Q: What does ωB97M-V//ωB97X-D3(BJ) give for the reactant complex of the gas-phase oxidative addition Ir(MeCp) + HI → IrH(MeCp)I (triplet state) (remark: not checked against measurements; strong spin-orbit coupling is left out)?
A: The 298 K enthalpy referenced to the isolated reactants is -119.1 kJ mol⁻¹.

Q: What does ωB97M-V/SMD//B3LYP-D4 give for Si-O scission by HF with H₃O⁺ (aqueous, HSQ cluster model SiH(OH)₂-OSiH₃) (3 additional explicit water molecules, 1 M preassociated etchant, associative pathway) (remark: this method missed its lab check)?
A: The reactant complex (RC) electronic energy relative to infinitely separated reactants is -38.5 kJ mol⁻¹, the ΔEel(separated reactants → TS1, Si–F formation + H transfer) is -9.9 kJ mol⁻¹, the electronic energy of the first intermediate (adduct) relative to the separated reactants is -33.5 kJ mol⁻¹, the TS2 electronic energy (H transfer, vs. free reactants) is -28.1 kJ mol⁻¹, the electronic energy of the second intermediate (adduct) relative to the isolated reactants is -39.1 kJ mol⁻¹ and the electronic energy change from the separated reactants to transition state 3 (Si-O bond dissociation) is -36.5 kJ mol⁻¹.

Task: estimate the DFT-r2SCAN result for hydrogen replacing carbon in 3C-SiC (space group F4̄3m) (q = +1, H displaced from the lattice site on relaxation, similar to a vacancy–interstitial complex).
Answer: on-site IFC of H (softest axis) 3.0 eV/Å², H self-force constant in the principal direction of intermediate stiffness 3.5 eV/Å² and on-site IFC of H (stiffest axis) 7.9 eV/Å²

Q: What does r²SCAN+rVV10 give for wurtzite AlN doped with 8.33% B on the cation sites ((0001) film, +1% biaxial strain, Al₄₄B₄N₄₈ SQS cell, homogeneous polarization switching via the h-BN-like structure) (remark: not checked against measurements)?
A: The ferroelectric switching barrier is 341.2 meV per formula unit and the energy difference between the reversed and initial states at fixed dopant positions is 0.0 meV per formula unit.

Task: estimate the detailed balance with unit sticking on rev-vdW-DF2 result for CH3OH adsorbed on Rh(211) (remark: this method missed its lab check on binding energies).
Answer: log10(k_des/s⁻¹) at 200 °C 7.8, log10(k_des/s⁻¹) at 300 °C 9.1 and log10(k_des/s⁻¹) at 400 °C 10.0

Task: estimate the DFT-r2SCAN result for Ag at the Σ13 (510)[001] symmetric tilt grain boundary in fcc Cu (X_Cu substitutional at the GB, distance to GB plane 1.2 Å, one X atom per 0.98 nm²) (remark: this method missed its lab check).
Answer: E_seg relative to a substitutional site in bulk Cu (negative if bound) -0.17 eV

Task: estimate the scalar-relativistic ωB97M-V result for the gallium–rhenium neutral-atom pair in isolation (head-on approach along the lowest potential curve found, at the stated c.m. energy) (remark: not checked against measurements; lacks spin-orbit coupling, which matters here).
Answer: distance of closest approach at 1 eV 1.985 Å, distance of closest approach at 3 eV 1.845 Å, distance of closest approach at 10 eV 1.631 Å, distance of closest approach at 30 eV 1.397 Å and distance of closest approach at 100 eV 1.119 Å

Q: What does r²SCAN+rVV10 give for tetragonal (P42/nmc) Hf₀.₅Zr₀.₅O₂:Ga with Ga at a cation-site fraction of 6.25% and compensating V_O at an O-site fraction of 1.56% (in-plane lattice fixed to the polar phase's (001) plane at -1% biaxial strain, most stable orientation of this phase, one Hf₁₅Zr₁₅Ga₂O₆₃ special quasirandom structure)?
A: The average effective coordination number of Ga is 4.0, the average bond distance of Ga to its bonded neighbors is 1.886 Å, the average effective coordination number of Hf is 6.4, the average bond distance of Hf to its bonded neighbors is 2.122 Å, the average effective coordination number of Zr is 6.6 and the average bond distance of Zr to its bonded neighbors is 2.143 Å.

Q: What does HISS give for the scandium interstitial in diamond cubic Si (N↑ − N↓ equivalent to 0 μB at q = +3 and 1 μB at q = +2) (remark: such values missed their lab check)?
A: The vertical PL energy, conduction band electron captured by the defect at q = +3 is 1.12 eV, the vertical defect-to-conduction-band transition energy, initial charge +2 is 1.24 eV, the vertical emission energy for radiative hole capture at charge state +2 is 0.18 eV and the vertical optical ionization energy, hole to the valence band, initial charge state +3 is 0.30 eV.

Task: estimate the r²SCAN with a full core hole result for an O atom (neighbours Ga at 1.90 Å (which has 4 O), Zn at 2.05 Å (4 O), In at 2.16 Å (5 O), In at 2.30 Å (6 O)) in amorphous InGaZnO4 (defect-free, quenched sample 3, 1 eV broadening, energy scale calibrated to ZnO's measured peak) (remark: such values missed their lab check; a learned potential made the glass).
Answer: leading-edge position of the O K-edge XAS at σ_abs = 0.25 Mb 532.18 eV, center of gravity of the O K-edge absorption from 528 to 548 eV 538.48 eV, location of the 1st of 3 maxima in the O K-edge absorption cross-section 534.1 eV, position of the 2nd of 3 oxygen K-edge absorption peaks 538.0 eV and oxygen K-edge NEXAFS peak position (3rd peak out of 3) 545.5 eV

Q: What does transition-state theory on rev-vdW-DF2//r²SCAN+rVV10 give for the reaction O-H* + TiI4 → O-TiI3* + HI (first ligand exchange) on low-cristobalite SiO₂(101) carrying 4.9 single (Q³) SiOH groups per 100 Å² (A_cell = 1.63 nm²) (remark: r2SCAN+rVV10 missed its lab check on barriers)?
A: The log10 reaction rate (s⁻¹ per free site, from the gas, 1 Torr, 100 °C) is -0.4, the log10 reaction rate (s⁻¹ per free site, from the gas, 1 Torr, 200 °C) is -0.6, the log10 reaction rate (s⁻¹ per free site, from the gas, 1 Torr, 300 °C) is -0.6, the log10 reaction rate (s⁻¹ per free site, from the gas, 1 Torr, 400 °C) is -0.7, the decadic logarithm of the unimolecular rate constant (s⁻¹) for reaction of the adsorbed complex at 100 °C is 5.2 and the decadic logarithm of the unimolecular rate constant (s⁻¹) for reaction of the adsorbed complex at 200 °C is 6.7.

Q: What does HSE06 on r²SCAN geometries give for an In atom (bonded to 5 O at 2.06 to 2.27 Å) in amorphous mixed oxide of indium, gallium and zinc in the atomic proportions 2:1:3 (defect-free, melt-quenched sample 1) (remark: such values missed their lab check, which had only other elements; a learned potential made the glass)?
A: The ¹¹⁵In nuclear quadrupole coupling constant (C_Q) is -245 MHz.

Task: estimate the ωB97X-V result for the transition state of the gas-phase ligand metathesis of WOF₄ with Si₂H₆ yielding WH(O)F₃ and SiH₃SiH₂F (singlet reaction channel).
Answer: imag. freq. (abs. value) 210 cm⁻¹, bond length d_W–Si of the additional bond between the two reacting species 3.06 Å, MBO of the extra W–Si bond between the two reactants 0.17 and Hirshfeld group charge Q of the atoms originating from the first reactant -0.06 e

Task: estimate the r²SCAN-D4//ωB97X-D3(BJ) result for the gas-phase dissociative electron attachment e⁻ + SnH3Me → SnH2Me + H⁻ (remark: not checked against measurements).
Answer: 0 K thermochemical limit for the reaction 2.44 eV

Task: estimate the PBEsol ΔSCF on r²SCAN+rVV10 geometries result for a C atom (bonded to 3 H and C; one of 2 alike) of intact adsorbed tricarbonyl(2,3-dimethylbutadiene)ruthenium on bare W(110) (coverage 0.88 per nm²) (remark: its lab check passed, but had no case like this; at best metastable, as a reacted form is lower; a charge-transfer final state, so the main line may lie higher).
Answer: binding energy Eb of the carbon 1s level with respect to the Fermi energy after calibration to one experimental line 285.04 eV

Task: estimate the PBEsol on r²SCAN geometries result for P at an Ta site in a-Ta₄N₅ (avg. over sites) (remark: not checked against measurements; a learned potential made the glass; some hops differ from the host atom's; only 2 sites gave a value; sites were chosen for an easy hop of the host's atom).
Answer: energy gained on bringing a Ta vacancy from far away to a neighbouring site 0.56 eV and excess activation energy of vacancy-mediated hopping over Ta's own (hop barrier difference less vacancy binding) -0.63 eV